DFT results

compound & symmetry & system & lab value & theory & electron affinity [eV] \\
\hline
moganite (O2Si) & - & (110) facet, Si-terminated, with O beneath, from the bulk band edges & O2Si (phase not stated): electron affinity = 0.9 eV & r²SCAN & 1.66 \\
Sr2Te4Zr & Pbam & (201) facet, Sr-terminated, with Te beneath, from the bulk band edges & - & r²SCAN+rVV10 & 3.63 \\
gamma-Li3O4P & - & (310) facet, terminated by 2 Li (out of Li6P2O4), with O, O, Li4P2O4 (out of Li6P2O4) and O beneath, from the bulk band edges & - & r²SCAN & -0.32 \\
O4Rb2Ru & Pnma & (010) facet, O-terminated, with Rb2RuO2 beneath, from the bulk band edges & - & HSE06 & 2.87 \\